Task: estimate the r2SCAN result for a Ga atom (bonded to 4 O; 3.77 Å from the defect) at an O vacancy holding one H (charge -1; as H on metal; the missing O was bonded to 1 In, 1 Ga and 1 Zn; nearest metals Zn at 1.6 Å, Ga at 2.1 Å, In at 2.7 Å, In at 3.6 Å and In at 3.7 Å) in a-InGaZnO₄ at a low density of 5.24 g/cm³ (remark: not checked against measurements; a learned potential made the glass; metals trap two of the electrons, and in HSE06 such forms are almost never as stable as charge +1; includes a lasting rearrangement of the glass; without the cell's charged background, about 0.2 eV higher per unit of positive charge; with the core hole its sign may differ).
Answer: Ga 1s binding energy shift in the initial-state approximation, relative to the Ga mean in the pristine film 0.04 eV and defect-induced initial-state shift in the Ga 1s binding energy of the same atom -0.05 eV

Task: estimate the r2SCAN result for a Ga atom (bonded to 4 O; 2.63 Å from the defect) at an O vacancy holding two H (charge +2; as one H on metal and a hydroxyl; the missing O was bonded to 3 Ga; nearest metals Ga at 2.0 Å, Ga at 2.2 Å, Ga at 2.6 Å, Ga at 3.2 Å and Ga at 3.4 Å) in a-In-Ga-O (cation ratio In:Ga = 1:5) (remark: not checked against measurements; a learned potential made the glass; without the cell's charged background, about 0.2 eV higher per unit of positive charge; with the core hole its sign may differ).
Answer: Ga 1s binding energy shift in the initial-state approximation, relative to the Ga mean in the pristine film 0.28 eV and defect-induced initial-state shift in the Ga 1s binding energy of the same atom 0.03 eV

Task: estimate the r2SCAN result for a Ga atom (neighbours O at 1.89, 1.92, 1.98, 2.00 and 2.01 Å; nearest metal Ga at 2.93 Å; 3.21 Å from the defect) at interstitial H (charge +1; as a hydroxyl; nearest metals Ga at 2.4 Å, Ga at 2.5 Å, Ga at 2.6 Å, Ga at 2.7 Å and Ga at 3.2 Å) in amorphous Ga2O3 (remark: not checked against measurements; a learned potential made the glass; without the cell's charged background, about 0.2 eV higher per unit of positive charge; with the core hole its sign may differ).
Answer: Ga 1s binding energy shift in the initial-state approximation, relative to the Ga mean in the pristine film 0.24 eV and defect-induced initial-state shift in the Ga 1s binding energy of the same atom 0.32 eV

Task: estimate the r2SCAN result for a Ga atom (bonded to 4 O; 3.27 Å from the defect) at an O vacancy (charge +2; the missing O was bonded to 1 Ga and 3 Zn; nearest metals Zn at 2.1 Å, Zn at 2.4 Å, Ga at 2.5 Å, Ga at 2.9 Å and Zn at 3.2 Å) in amorphous oxide with a metal composition of In:Ga:Zn = 1:3:6 (remark: not checked against measurements; a learned potential made the glass; the structure isn't a minimum in HSE06; includes a lasting rearrangement of the glass; without the cell's charged background, about 0.2 eV higher per unit of positive charge; with the core hole its sign may differ).
Answer: Ga 1s binding energy shift in the initial-state approximation, relative to the Ga mean in the pristine film 0.30 eV and defect-induced initial-state shift in the Ga 1s binding energy of the same atom -0.07 eV

Task: estimate the r2SCAN result for a Ga atom (bonded to 5 O; 3.49 Å from the defect) at interstitial H (charge -1; as H on metal; nearest metals In at 1.8 Å, In at 1.9 Å, Ga at 2.7 Å, Ga at 3.2 Å and In at 3.4 Å) in amorphous oxide with a metal composition of In:Ga:Zn = 2:2:1 (remark: not checked against measurements; a learned potential made the glass; usually not the lowest form at this charge; without the cell's charged background, about 0.2 eV higher per unit of positive charge; with the core hole its sign may differ).
Answer: Ga 1s binding energy shift in the initial-state approximation, relative to the Ga mean in the pristine film -0.19 eV and defect-induced initial-state shift in the Ga 1s binding energy of the same atom -0.09 eV

Q: What does r2SCAN give for a Ga atom (bonded to 4 O; 3.85 Å from the defect) at an O vacancy (charge 0; the missing O was bonded to 4 Zn; nearest metals Zn at 1.6 Å, Zn at 1.7 Å, Zn at 1.7 Å, Zn at 1.9 Å and Zn at 3.7 Å) in a-Ga-Zn-O (cation ratio Ga:Zn = 1:5) (remark: not checked against measurements; a learned potential made the glass; with the core hole its sign may differ)?
A: The Ga 1s binding energy shift in the initial-state approximation, relative to the Ga mean in the pristine film is 0.17 eV and the defect-induced initial-state shift in the Ga 1s binding energy of the same atom is 0.04 eV.

Q: What does r2SCAN give for a Ga atom (bonded to 5 O; 3.93 Å from the defect) at an O vacancy holding one H (charge -1; as H on metal; the missing O was bonded to 3 In and 1 Ga; nearest metals In at 2.0 Å, Ga at 2.1 Å, In at 2.5 Å, In at 3.3 Å and In at 3.6 Å) in a-In-Ga-O (cation ratio In:Ga = 3:1) (remark: not checked against measurements; a learned potential made the glass; it may ionize in a larger cell; metals trap two of the electrons, and in HSE06 such forms are almost never as stable as charge +1; includes a lasting rearrangement of the glass; without the cell's charged background, about 0.2 eV higher per unit of positive charge; with the core hole its sign may differ)?
A: The Ga 1s binding energy shift in the initial-state approximation, relative to the Ga mean in the pristine film is 0.01 eV and the defect-induced initial-state shift in the Ga 1s binding energy of the same atom is 0.02 eV.

Q: What does r2SCAN give for a Ga atom (bonded to 4 O; to 5 O without the defect; 3.69 Å from the defect) at an O vacancy holding one H (charge -1; as H on metal; the missing O was bonded to 2 Ga and 2 Zn; nearest metals Ga at 1.4 Å, Ga at 1.7 Å, Ga at 2.1 Å, Ga at 3.0 Å and Ga at 3.6 Å) in a-Ga-Zn-O (cation ratio Ga:Zn = 5:1) (remark: not checked against measurements; a learned potential made the glass; metals trap two of the electrons, and in HSE06 such forms are almost never as stable as charge +1; without the cell's charged background, about 0.2 eV higher per unit of positive charge; with the core hole its sign may differ)?
A: The Ga 1s binding energy shift in the initial-state approximation, relative to the Ga mean in the pristine film is 0.42 eV and the defect-induced initial-state shift in the Ga 1s binding energy of the same atom is 0.23 eV.

Task: estimate the r2SCAN result for a Ga atom (neighbours O at 1.82, 1.83, 1.84 and 1.89 Å; nearest metal Ga at 3.04 Å) in amorphous oxide with a metal composition of In:Ga:Zn = 4:2:3 (defect-free quenched configuration #4) (remark: not checked against measurements; a learned potential made the glass).
Answer: Ga 1s binding energy shift in the initial-state approximation, relative to the Ga mean in the pristine film -0.15 eV

Q: What does r2SCAN give for a Ga atom (bonded to 5 O; to 4 O without the defect; 3.78 Å from the defect) at an O vacancy (charge 0; the missing O was bonded to 1 Ga and 3 Zn; nearest metals Zn at 1.5 Å, Ga at 1.7 Å, Zn at 1.8 Å, Zn at 2.5 Å and Ga at 3.3 Å) in a-Ga-Zn-O (cation ratio Ga:Zn = 1:1) (remark: not checked against measurements; a learned potential made the glass; with the core hole its sign may differ)?
A: The Ga 1s binding energy shift in the initial-state approximation, relative to the Ga mean in the pristine film is 0.16 eV and the defect-induced initial-state shift in the Ga 1s binding energy of the same atom is -0.08 eV.

Task: estimate the r2SCAN result for a Ga atom (bonded to 4 O; 3.11 Å from the defect) at an O vacancy holding one H (charge +1; as H on metal; the missing O was bonded to 4 In; nearest metals In at 2.0 Å, In at 2.3 Å, In at 2.6 Å, In at 2.7 Å and Ga at 3.4 Å) in amorphous oxide with a metal composition of In:Ga:Zn = 10:1:1 (remark: not checked against measurements; a learned potential made the glass; without the cell's charged background, about 0.2 eV higher per unit of positive charge; with the core hole its sign may differ).
Answer: Ga 1s binding energy shift in the initial-state approximation, relative to the Ga mean in the pristine film 0.10 eV and defect-induced initial-state shift in the Ga 1s binding energy of the same atom 0.04 eV

Q: What does r2SCAN give for a Ga atom (bonded to 4 O; 2.98 Å from the defect) at interstitial H (charge +1; as a hydroxyl; nearest metals Zn at 2.4 Å, In at 2.7 Å, Ga at 2.8 Å, In at 2.8 Å and Zn at 3.0 Å) in amorphous oxide with a metal composition of In:Ga:Zn = 5:1:3 (remark: not checked against measurements; a learned potential made the glass; without the cell's charged background, about 0.2 eV higher per unit of positive charge; with the core hole its sign may differ)?
A: The Ga 1s binding energy shift in the initial-state approximation, relative to the Ga mean in the pristine film is -0.04 eV and the defect-induced initial-state shift in the Ga 1s binding energy of the same atom is 0.00 eV.

Q: What does r2SCAN give for a Ga atom (bonded to 5 O; 3.78 Å from the defect) at interstitial H (charge -1; as a hydroxyl; nearest metals Ga at 2.4 Å, Ga at 2.5 Å, In at 2.6 Å, Ga at 2.7 Å and In at 2.9 Å) in amorphous oxide with a metal composition of In:Ga:Zn = 1:4:1 (remark: not checked against measurements; a learned potential made the glass; metals trap two of the electrons, and in HSE06 such forms are almost never as stable as charge +1; includes a lasting rearrangement of the glass; without the cell's charged background, about 0.2 eV higher per unit of positive charge; with the core hole its sign may differ)?
A: The Ga 1s binding energy shift in the initial-state approximation, relative to the Ga mean in the pristine film is -0.35 eV and the defect-induced initial-state shift in the Ga 1s binding energy of the same atom is -0.31 eV.

Q: What does r2SCAN give for a Ga atom (bonded to 4 O; to 5 O without the defect; 3.27 Å from the defect) at an O vacancy holding two H (charge 0; as two H on metals; the missing O was bonded to 1 In and 2 Ga; nearest metals Ga at 1.9 Å, In at 2.4 Å, In at 3.1 Å, Ga at 3.3 Å and Ga at 3.4 Å) in amorphous In-Ga oxide (In:Ga = 1:2) (remark: not checked against measurements; a learned potential made the glass; includes a lasting rearrangement of the glass; with the core hole its sign may differ)?
A: The Ga 1s binding energy shift in the initial-state approximation, relative to the Ga mean in the pristine film is 0.04 eV and the defect-induced initial-state shift in the Ga 1s binding energy of the same atom is -0.07 eV.

Q: What does r2SCAN give for a Ga atom (bonded to 6 O; to 5 O without the defect; 3.34 Å from the defect) at interstitial H (charge -1; as a hydroxyl; nearest metals Ga at 2.4 Å, Zn at 2.6 Å, In at 2.7 Å, Ga at 2.8 Å and In at 2.9 Å) in amorphous oxide with a metal composition of In:Ga:Zn = 3:2:1 (remark: not checked against measurements; a learned potential made the glass; it may ionize in a larger cell; metals trap two of the electrons, and in HSE06 such forms are almost never as stable as charge +1; without the cell's charged background, about 0.2 eV higher per unit of positive charge; with the core hole its sign may differ)?
A: The Ga 1s binding energy shift in the initial-state approximation, relative to the Ga mean in the pristine film is -0.36 eV and the defect-induced initial-state shift in the Ga 1s binding energy of the same atom is -0.18 eV.

Task: estimate the r2SCAN result for a Ga atom (bonded to 4 O; 3.10 Å from the defect) at an O vacancy holding one H (charge -1; as H on metal; the missing O was bonded to 3 Ga; nearest metals Ga at 1.6 Å, Ga at 1.8 Å, Ga at 2.1 Å, Ga at 3.4 Å and Ga at 3.6 Å) in amorphous oxide with a metal composition of In:Ga:Zn = 1:3:2 (remark: not checked against measurements; a learned potential made the glass; metals trap two of the electrons, and in HSE06 such forms are almost never as stable as charge +1; without the cell's charged background, about 0.2 eV higher per unit of positive charge; with the core hole its sign may differ).
Answer: Ga 1s binding energy shift in the initial-state approximation, relative to the Ga mean in the pristine film 0.13 eV and defect-induced initial-state shift in the Ga 1s binding energy of the same atom 0.00 eV